First-principles data

[PBEsol + non-self-consistent spin-orbit coupling on rescaled r²SCAN geometries] tetragonal ditungsten nitride (W2N) in #141, isolated 0.39 nm thick (001) slab, 6-layer slab, W termination on both surfaces, cleavage plane 0.14 Å above the next N plane, 300 K, transport along the lower-conductance in-plane ⟨100⟩ direction (remark: not checked against measurements): ballistic conductance per width = 1.76 G₀/nm, ballistic conductance per cross-sectional area = 0.348 ×10¹⁵ S/m², ratio to the bulk's ballistic conductance per area = 0.391, ratio to the bulk's conductivity (at the same constant relaxation time) = 0.210
[r2SCAN meta-GGA] cubic triniobium aluminide (Nb3Al) in #223, isolated 1.09 nm thick (111) slab, 15 atomic planes, both outermost planes Al, [10-1] transport at 300 K (remark: not checked against measurements): ballistic conductance per width = 3.10 G₀/nm, ballistic conductance per cross-sectional area = 0.221 ×10¹⁵ S/m², ratio to the bulk's ballistic conductance per area = 0.221, ratio to the bulk's conductivity (at the same constant relaxation time) = 0.109
[PBEsol on rescaled r²SCAN geometries] MoSi2 in I4/mmm, free-standing 1.13 nm thick (110) film, 5 atomic layers, with 5.6 Cl atoms/nm² adsorbed in an ordered layer on the top face, 300 K, current along [1-10] (remark: not checked against measurements): ballistic conductance per width = 5.75 G₀/nm, ballistic conductance per cross-sectional area = 0.394 ×10¹⁵ S/m², ratio to the bulk's ballistic conductance per area = 3.24, ratio to the bulk's conductivity (at the same constant relaxation time) = 2.00, ratio to the clean film's ballistic conductance (along the same crystal direction) = 0.969
[PBEsol on rescaled r²SCAN geometries] Pd2Al3 in P-3m1, free-standing 3.1 nm thick (0001) film, 30 atomic layers, both faces Al-terminated and cut 1.02 Å above the next Pd layer, 300 K, current along [1-100] (remark: not checked against measurements): ballistic conductance per width = 21.7 G₀/nm, ballistic conductance per cross-sectional area = 0.545 ×10¹⁵ S/m², ratio to the bulk's ballistic conductance per area = 0.957, ratio to the bulk's conductivity (at the same constant relaxation time) = 0.901
[r2SCAN meta-GGA] trigonal Cu2Al3 in #164, isolated 2.91 nm thick (10-10) slab, 25 atomic planes, both outermost planes Al, [1-210] transport at 300 K (remark: not checked against measurements): ballistic conductance per width (Fermi level shifted by -0.2 eV) = 20.4 G₀/nm, ballistic conductance per width (Fermi level shifted by -0.1 eV) = 20.3 G₀/nm, ballistic conductance per width (Fermi level shifted by +0.1 eV) = 19.7 G₀/nm, ballistic conductance per width (Fermi level shifted by +0.2 eV) = 18.9 G₀/nm
[RPBE on rescaled r²SCAN geometries] orthorhombic titanium disilicide (TiSi2) in #63, isolated 0.8 nm thick (110) slab, 14-layer slab, Si-terminated on both sides, outermost Si–Si interlayer spacing 0.40 Å before relaxation, transport along [001] at 300 K (remark: not checked against measurements): ballistic conductance per width (Fermi level shifted by -0.2 eV) = 5.70 G₀/nm, ballistic conductance per width (Fermi level shifted by -0.1 eV) = 5.23 G₀/nm, ballistic conductance per width (Fermi level shifted by +0.1 eV) = 4.13 G₀/nm, ballistic conductance per width (Fermi level shifted by +0.2 eV) = 3.42 G₀/nm
[PBEsol + non-self-consistent spin-orbit coupling on rescaled r²SCAN geometries] cubic rhodium (Rh) in #225, isolated 3.95 nm thick (111) slab, 18-layer slab at 300 K, current in the [1-21] direction (remark: not checked against measurements; functionals differ widely on its moments): ballistic conductance per width (Fermi level shifted by -0.2 eV) = 93.8 G₀/nm, ballistic conductance per width (Fermi level shifted by -0.1 eV) = 91.1 G₀/nm, ballistic conductance per width (Fermi level shifted by +0.1 eV) = 91.2 G₀/nm, ballistic conductance per width (Fermi level shifted by +0.2 eV) = 92.2 G₀/nm
[r2SCAN meta-GGA] Os in P63/mmc, free-standing 1.08 nm thick (0001) film, 5 atomic layers, with 7.7 Cl atoms/nm² adsorbed in an ordered layer on the top face, 300 K, current along [11-20] (remark: not checked against measurements; the adsorbed atoms are so close that they probably repel and overlap): ballistic conductance per width = 15.3 G₀/nm, ballistic conductance per cross-sectional area = 1.09 ×10¹⁵ S/m², ratio to the bulk's ballistic conductance per area = 0.932, ratio to the bulk's conductivity (at the same constant relaxation time) = 0.648, ratio to the clean film's ballistic conductance (along the same crystal direction) = 0.696